Crystal & Symmetry & Case & Functional & Remark & Result \\
\hline
BN (boron nitride) & F$\bar{4}$3m & B$_{\mathrm{i}}$ center, charge 0, spin 1/2, about C2v symmetry, nucleus: N with 3 B at 1.28 to 1.43 Å, with the most spin & PBEsol on HSE06 geometries & - & ¹⁴N isotropic hyperfine coupling constant 9.94 MHz; axial part b of the ¹⁴N hyperfine interaction (A∥ = a$_{iso}$ + 2b) 25.2 MHz; ¹⁴N nuclear quadrupole coupling constant -2.31 MHz; Voronoi spin population of the atom 0.419 electrons \\
N_O in amorphous In-Ga-Zn-O (In:Ga:Zn = 3:2:1) & - & oxygen position formerly bound to one zinc (2.01 Å) and two indium atoms (2.04, 2.10 Å) & HISS & a learned potential made the glass; not checked against measurements, and a related check on crystals missed; a single hole may be bound too weakly; one site in one model & effective correlation energy U -0.16 eV \\
Rh2Si-terminated MnP-type RhSi(101) / 7 atomic planes of N-terminated rock-salt TiN(111) / Rh2Si-terminated MnP-type RhSi(101) junction & - & bottom-up layer order, 4:14:4 surface meshes in the common cell, largest strain 3.8%, in-plane misorientation of close-packed rows 8° between layers 1 and 2 and 8° between layers 2 and 3, crystal axes of the two leads aligned & r²SCAN + Landauer transport & this method missed its lab check on sharp joins of pure metals; an idealized interface; may not be converged; a lower structure may exist & RA product 10.7 fΩ m²; mean electron reflectivity 69.0 %; Landauer conductance per unit area 0.06456 ×10¹⁵ S/m² \\
polar orthorhombic (Pca21) HfO2 with Ba on 3.12% of the cation sites and compensating vacancies on 1.56% of the O sites & - & clamped to the polar phase's (111) plane at -1% biaxial strain, in its own lowest orientation, one quasi-random Hf31BaO63 cell & LDA & not checked against measurements & shortest edge length of the pseudo-cubic unit cell 4.961 angstrom; second-longest pseudocubic lattice parameter 5.001 angstrom; maximum pseudocubic lattice parameter 5.180 angstrom \\
Si$_4$O$_5$N$_2$ on (001)-oriented Si & - & Si atom (bonded to 2 O at 1.61 Å, 1 N at 1.72 Å and 1 S at 2.12 Å; bonded to the added S; 2.8 Å into the amorphous Si4O5N2 from the interface) at an N dangling bond (backed by two Si) with S in place of the N (charge 0; 4.8 Å into the amorphous Si4O5N2 from the interface) in a stack & HSE06 ΔSCF & atoms' shifts narrowly missed their lab check; one small model of the interface; the frozen core made Si's shifts 12% too large in test molecules; includes this model's interface dipole & Si 2p binding energy minus its mean over interior atoms of the silicon without the defect 3.31 eV \\
c-indium(III) oxide & - & O$_{\mathrm{i}}$ center, total spin moment of 1 μB in the +1 charge state and 0 μB in the 0 charge state & HISS & the host also self-traps holes; such barriers missed their lab check, and real ones can be far lower & ΔE$_b$ for hole capture, q = 0 (classical, from potential energy curves along the configuration coordinate) 0.00 eV; ΔE$_b$ for h⁺ capture (Marcus), initial charge state 0 0.00 eV \\
methylated amorphous SiO$_2$ with 2.8 Si-CH$_3$/nm² and 1.4 OH/nm² (model of SiOCH) & - & reaction Mo(cht)(CO)3 → Mo(cht)(CO)2* + CO (Mo(cht)(CO)3 = tricarbonyl(cycloheptatriene)molybdenum), simulation cell cross-section 1.45 nm² & r²SCAN+rVV10 & one patch of a glass that a learned potential made; the slab may have a lower form & d_Mo-O (new bond, product state) 2.30 angstrom \\
gaseous [MgBr2]2 & - & name: magnesium dibromide dimer & r²SCAN-D4//ωB97X-D3(BJ) & not checked against measurements & adiabatic IP 9.50 eV; EA_vert 0.70 eV; EA (adiabatic, to the rearranged anion) 1.88 eV; vertical detachment energy of the rearranged anion 2.80 eV \\